Simulation summary

fcc Cu (perfect crystal) (mode I loading normal to (553) at 0 K, fixed cross-section, no shear, slip suppressed by the minimum cell size, tension positive) was studied in GGA-PBEsol, where its normal stress at 30% strain equals 24.1 GPa and its normal stress at 33% strain equals 23.1 GPa.
Within RPBE, fcc Al Σ5(210)[001] STGB (Bi on a host site at the boundary) (GB doped with 1 Bi per 0.18 nm², tension along z (GB normal) at 0 K, εxx = εyy = 0, 32-site bicrystal, min. width 4.0 Å, inter-GB distance 15 Å, εzz referred to the undoped bicrystal length, σzz > 0 for tension) (remark: not fully relaxed) is found to have a normal stress at 21% strain of 3.3 GPa and a normal stress at 24% strain of 2.3 GPa.